1. Ca₂RhSn₂ (C2/m): r²SCAN elastic constant (C11) 85.3 GPa, elastic constant (C12) 38.9 GPa, elastic constant (C13) 42.1 GPa, elastic constant (C22) 98.2 GPa, elastic constant (C23) 47.1 GPa, elastic constant (C33) 91.3 GPa
2. FeMg₂Rh₄Zr (P4/mmm): r²SCAN elastic constant (C11) 275 GPa, elastic constant (C12) 105 GPa, elastic constant (C13) 118 GPa, elastic constant (C33) 268 GPa, elastic constant (C44) 87.5 GPa, elastic constant (C66) 77.7 GPa
3. CrMoO₄ (Cmmm): r2SCAN+U elastic constant (C44) 114 GPa, elastic constant (C55) 147 GPa, elastic constant (C66) 51.0 GPa
4. Ni₄Sc₂Si₄Zr (Immm): r²SCAN elastic constant (C11) 284 GPa, elastic constant (C12) 102 GPa, elastic constant (C13) 92.6 GPa, elastic constant (C22) 310 GPa, elastic constant (C23) 75.5 GPa, elastic constant (C33) 315 GPa
5. CoIr₅ (P6̄2m): r²SCAN elastic constant (C11) 580 GPa, elastic constant (C12) 212 GPa, elastic constant (C13) 223 GPa, elastic constant (C33) 576 GPa, elastic constant (C44) 125 GPa
6. Nb₆PdPt (Pm3̄): r²SCAN elastic constant (C11) 383 GPa, elastic constant (C12) 118 GPa, elastic constant (C44) 61.9 GPa
7. As₄Ni₃PdTi₂Zr (Pm): r²SCAN elastic constant (C46) 0.9 GPa
8. Al₉CaPd₂ (I4₁/amd): r²SCAN elastic constant (C11) 136 GPa, elastic constant (C12) 80.8 GPa, elastic constant (C13) 77.7 GPa, elastic constant (C33) 124 GPa, elastic constant (C44) 26.8 GPa, elastic constant (C66) 55.7 GPa
9. CFe₂Ge₂Sr₂ (C2/m): r²SCAN elastic constant (C11) 126 GPa, elastic constant (C12) 24.8 GPa, elastic constant (C13) 11.4 GPa, elastic constant (C22) 122 GPa, elastic constant (C23) 45.4 GPa, elastic constant (C33) 80.9 GPa
10. C8H10N4O5 (P-1): r2SCAN+rVV10 elastic constant (C45) -2.0 GPa, elastic constant (C46) -1.5 GPa, elastic constant (C56) -1.4 GPa
11. AgBrH₃N (P2₁/m): r2SCAN+rVV10 elastic constant (C44) 4.9 GPa, elastic constant (C55) 12.3 GPa, elastic constant (C66) 9.1 GPa, elastic constant (C15) 2.3 GPa, elastic constant (C25) 1.1 GPa, elastic constant (C35) -1.7 GPa
12. C12H21N2NaS (P-1): r2SCAN+rVV10 elastic constant (C44) 4.9 GPa, elastic constant (C55) 6.2 GPa, elastic constant (C66) 5.5 GPa, elastic constant (C14) -0.6 GPa, elastic constant (C15) 0.4 GPa, elastic constant (C16) -0.8 GPa
13. BrF₃Ru (Cmmm): r2SCAN+rVV10 elastic constant (C11) 30.6 GPa, elastic constant (C12) 6.9 GPa, elastic constant (C13) 19.7 GPa, elastic constant (C22) 22.9 GPa, elastic constant (C23) 8.5 GPa, elastic constant (C33) 131 GPa
14. Fr₂RbTaTe₄ (I4̄2m): r2SCAN+rVV10 (remark: elastically unstable) elastic constant (C11) 28.7 GPa, elastic constant (C12) 4.8 GPa, elastic constant (C13) 4.6 GPa, elastic constant (C33) 28.0 GPa, elastic constant (C44) -2.7 GPa, elastic constant (C66) -2.0 GPa
15. AsNbO₆Sr (P312): r²SCAN elastic constant (C11) 247 GPa, elastic constant (C12) 128 GPa, elastic constant (C13) 56.7 GPa, elastic constant (C33) 117 GPa, elastic constant (C44) 41.5 GPa, elastic constant (C15) 20.0 GPa
16. Tm4(Te4O10)(SO4)4 (P-1): r²SCAN elastic constant (C44) 17.1 GPa, elastic constant (C55) 23.7 GPa, elastic constant (C66) 38.0 GPa, elastic constant (C14) -4.1 GPa, elastic constant (C15) -1.2 GPa, elastic constant (C16) 15.0 GPa
17. Ga₆MnSm₂ (Fm3̄m): r²SCAN elastic constant (C11) 176 GPa, elastic constant (C12) 32.5 GPa, elastic constant (C44) 35.8 GPa
18. Cu₄La₃O₁₀Sr (Pm): r²SCAN elastic constant (C44) 57.3 GPa, elastic constant (C55) 77.9 GPa, elastic constant (C66) 80.0 GPa, elastic constant (C15) 1.8 GPa, elastic constant (C25) -1.3 GPa, elastic constant (C35) 5.3 GPa
19. C₁₂H₈N₄O (Fdd2): r2SCAN+rVV10 elastic constant (C11) 14.7 GPa, elastic constant (C12) 10.0 GPa, elastic constant (C13) 10.1 GPa, elastic constant (C22) 21.8 GPa, elastic constant (C23) 9.0 GPa, elastic constant (C33) 17.6 GPa
20. AsCuOSe (P2₁): r²SCAN elastic constant (C11) 55.5 GPa, elastic constant (C12) 18.7 GPa, elastic constant (C13) 19.4 GPa, elastic constant (C22) 61.1 GPa, elastic constant (C23) 6.3 GPa, elastic constant (C33) 38.0 GPa
21. Ag₂AsCu₂O₆ (C2/m): r²SCAN elastic constant (C44) 7.8 GPa, elastic constant (C55) 12.1 GPa, elastic constant (C66) 62.9 GPa, elastic constant (C15) -4.3 GPa, elastic constant (C25) -9.3 GPa, elastic constant (C35) -42.1 GPa
22. Ag₂Sc₈Sn (C2/m): r²SCAN elastic constant (C11) 110 GPa, elastic constant (C12) 42.5 GPa, elastic constant (C13) 46.9 GPa, elastic constant (C22) 105 GPa, elastic constant (C23) 44.5 GPa, elastic constant (C33) 132 GPa
23. AsLa₃O₃ (C2/m): r²SCAN elastic constant (C44) 32.0 GPa, elastic constant (C55) 37.3 GPa, elastic constant (C66) 19.8 GPa, elastic constant (C15) -7.2 GPa, elastic constant (C25) -1.0 GPa, elastic constant (C35) 3.9 GPa
24. Ca2Pt2In3Sn (Cm): r²SCAN elastic constant (C44) 62.8 GPa, elastic constant (C55) 41.6 GPa, elastic constant (C66) 32.6 GPa, elastic constant (C15) 0.7 GPa, elastic constant (C25) 1.8 GPa, elastic constant (C35) -0.3 GPa